| Compound | Symmetry | System | Method | Remark | Formation energy [eV/atom] |
|---|---|---|---|---|---|
| Fe2ZnAl | I4/mmm | spins ferromagnetic | HSE06 | doubtful: it includes the strain energy of another functional's geometry | -0.06 |
| Sn4Zn4Te3Se5 | Cmm2 | Cmm2 order with 42% unlike pairs | BEEF-vdW | doubtful: it includes the strain energy of another functional's geometry | -0.37 |